* MgTi₄InC₂ (P6̄m2, hexagonal), neutral In antisite on the Mg site, 32-atom cell, chemical potentials of the pure elements: TM (remark: doubtful: it includes the strain energy of another functional's geometry) formation energy E_f -1.09 eV
* Sc2In3AlN6 (Pmm2), neutral Sc-on-In antisite (site 3 of 3), 48-atom cell, from the pure elements: DFT (LDA) (remark: doubtful: it includes the strain energy of another functional's geometry) formation energy E_f -4.76 eV
* YPd₄P₂ (P4₂/mnm, tetragonal), neutral vacant Y site, 28-atom cell, chemical potentials of the pure elements: DFT-r2SCAN formation energy E_f 4.19 eV
* La₂Sc₂In₂O (I4/mmm, tetragonal), neutral H interstitial, 35-atom cell, chemical potentials of the pure elements: DFT (LDA) (remark: doubtful: it includes the strain energy of another functional's geometry) formation energy E_f -0.96 eV
* Pb₂FeNbO₆ (Amm2, orthorhombic), neutral vacant Pb site, 30-atom cell, chemical potentials of the pure elements: DFT-HSE06 (remark: not the ground state; doubtful: it includes the strain energy of another functional's geometry) formation energy E_f 4.04 eV
* TlBi₂Cl₇ (P1̄, triclinic), neutral vacant Cl site (site 2 of 7), 40-atom cell, chemical potentials of the pure elements: DFT-PBEsol formation energy E_f 2.64 eV
* La₂Mn₂CGe₂ (C2/m, monoclinic), neutral Mn antisite on the Ge site, 28-atom cell, chemical potentials of the pure elements: DFT-r2SCAN (remark: doubtful: the cells may be in different spin or electronic states, so their differences needn't come from the stated change) formation energy E_f -0.38 eV
* NbVI6 (P-31m), neutral H interstitial, 24-atom cell, from the pure elements: r2SCAN+D3(BJ) (remark: doubtful) formation energy E_f 2.10 eV
* In4GaN5 (R3m), neutral N vacancy (site 1 of 5), 30-atom cell, from the pure elements: SevenNet-0 (machine-learned potential) formation energy E_f 1.06 eV
* Sr₄GeTeI₂ (P2/m, monoclinic), neutral I interstitial, 32-atom cell, chemical potentials of the pure elements: MACE-MPA-0+D3(BJ) (machine-learned potential) formation energy E_f -1.59 eV
* Pb₇S₃Se₄ (Cm, monoclinic), neutral Se antisite on the S site (site 2 of 3), 42-atom cell, chemical potentials of the pure elements: DFT-PBEsol formation energy E_f 0.06 eV
* TaNb₂P₃ (Cm, monoclinic), neutral P interstitial, 48-atom cell, chemical potentials of the pure elements: r2SCAN+SOC (remark: doubtful: it includes the strain energy of another functional's geometry) formation energy E_f 3.39 eV